Simulation summary

When tetragonal VY2AsO8 (I-4m2) is calculated with revTPSS, the electron band mass is 2.25 m₀.
We ran r2SCAN+rVV10 on a two-dimensional (2D) nanosheet of orthorhombic VSe5 (Cmcm) (2L) (remark: doubtful: the k-mesh, or the interpolation on it, may be too coarse) and found that its density of states within about 0.2 eV of the Fermi energy is 0.090 states/eV per atom.
We ran HISS on Au_Mo (6-fold site) in monoclinic Mo5Si3 (C2/c) (substitution level 1/20) and found that its density of states within about 0.4 eV of the Fermi energy is 0.433 states/eV per atom.
We ran HSE06 on tetragonal Al4GaN5 (I-4) and found that its calculated smallest valence-to-conduction band gap at the same k-point is 4.974 eV.
When Os_Ru in cubic AlFeRuTi (F-43m) (substitution level 1/8) is calculated with vdW-DF-cx (remark: doubtful: it includes the strain energy of another functional's geometry), the substitution energy E_sub is 0.24 eV.
When the (110) surface of Zr3Ni2Si4 (C2/m) (10.8 Å film) is calculated with PBEsol, the E_surf is 2.08 J/m^2.
When monoclinic Y4SiPSe2 (P2/m) is calculated with revTPSS, the density of states within about 0.4 eV of the Fermi energy is 0.249 states/eV per atom.
When Ir_Cd in cubic CdS (F-43m) (substitution level 1/16) is calculated with r2SCAN+rVV10, the substitution energy E_sub is 3.49 eV.
We ran vdW-DF-cx on a (11-20)-oriented surface of trigonal Ga2Ir2LaSr (P-3m1) (slab thickness = 4.3 Å) (remark: doubtful) and found that its density of states within about 0.2 eV of the Fermi energy is 0.580 states/eV per atom.
We ran HSE12s on neutral V_Si (site 1 of 2) in triclinic Sn3Ge3Si (P1) (42-atom supercell) and found that its density of states within about 0.4 eV of the Fermi energy is 0.130 states/eV per atom.
We ran r2SCAN+SOC on Fe2PdB2 (P4/mbm) and found that its net spin moment is 1.00 μ_B/atom.
We ran r2SCAN on Mo_Sc (next to 5 As and 1 Te) in orthorhombic Sc4As3Te (Cmmm) (substitution level 1/16) and found that its cell length a is 7.888 Å, its cell length b is 11.12 Å, its c is 3.905 Å, its mean distance between the dopant and its 6 nearest neighbours is 2.726 Å and its volume change per atom is -1.261 %.
When the (010) surface of IrPTe (Pmn21) (19.6 Å film) is calculated with TPSS (remark: doubtful: it includes the strain energy of another functional's geometry), the E_surf is 1.22 J/m^2.
We ran rMS-RPBEl on Si_C (next to 1 Al and 3 W) in trigonal AlWC2 (P3m1) (substitution level 1/18) (remark: doubtful: it includes the strain energy of another functional's geometry) and found that its substitution energy E_sub is 1.13 eV.
We ran r2SCAN+rVV10 on a (010)-oriented surface of orthorhombic RuUB4 (Cmmm) (slab thickness = 9.3 Å) and found that its calculated energy band gap is 0.00 eV.
We ran LDA on P_Se (site 3 of 3) in monoclinic Cd4Se3Te (Pm) (substitution level 1/12) (remark: doubtful: it includes the strain energy of another functional's geometry) and found that its substitution energy E_sub is 1.88 eV.